Simulation summary

With r²SCAN+rVV10, we obtain for Cs2GeS4 (C2/m) a shear modulus of 9.2 GPa, a Young's modulus of 23.7 GPa, a Poisson ratio of 0.29, a density of 3.49 g/cm³, a hydrostatic bulk modulus of 18.1 GPa and a universal anisotropy index of 0.87. Experimentally, Cs2GeS4 (monoclinic) has a density of 3.45 g/cm³ (calculated from lattice parameters, X-ray).
With DFT (r2SCAN), we obtain for K2Li2ZrO4 (C2/m) a field gradient Vzz (K) of -2.28 ×10²¹ V/m², a field gradient's asymmetry (K) of 0.12, a quadrupole coupling size (K) of 3.32 MHz, a highest NQR line (K) of 1.66 MHz, a field gradient Vzz (Li) of 0.09 ×10²¹ V/m² and a field gradient's asymmetry (Li) of 0.86.
Calculations on Sr2BN2Br (R-3m) with DFT (r2SCAN) yield an electrons per atom (filled shells, B 2p) of 1.5, a band centre from the valence band top (filled shells, B 2p) of -2.49 eV, an electrons per atom (filled shells, N 2p) of 4.5, a band centre from the valence band top (filled shells, N 2p) of -1.75 eV, an electrons per atom (filled shells, Br 4p) of 5.7 and a band centre from the valence band top (filled shells, Br 4p) of -3.32 eV.
With DFT (r2SCAN), we obtain for SrTaRh2 (P4/mmm) a mean interband ε2 from 800 to 2500 nm of 30.
Calculations on Cs2PoI4 (I4/mmm) with r²SCAN+rVV10 yield a volume of 51.1 Å³ per atom.
With r²SCAN+rVV10, we obtain for Ac2Ni2Se (R-3m) a unscreened plasma energy of free electrons of 2.93 eV, a least unscreened plasma energy over polarisations of 2.82 eV, a lowest plasmon of 11.55 eV, a sunlight absorbed by an opaque piece of 55 %, a daylight through a 10 nm film of 41 % and a width of hyperbolic range of 0.00 eV.
With DFT (r2SCAN), we obtain for MnAuAl (P63/mmc) an interband ε2 (0.5 eV) of 47, an interband ε2 (0.75 eV) of 40, an interband ε2 (1 eV) of 37, an interband ε2 (1.25 eV) of 30, an interband ε2 (1.5 eV) of 25 and an interband ε2 (2 eV) of 22.
With DFT (r2SCAN), we obtain for Ti5Ni6Zn (Immm) a unscreened plasma energy of free electrons of 3.16 eV, a least unscreened plasma energy over polarisations of 2.68 eV, a lowest plasmon of 14.79 eV, a sunlight absorbed by an opaque piece of 45 %, a daylight through a 10 nm film of 26 % and a width of hyperbolic range of 0.00 eV.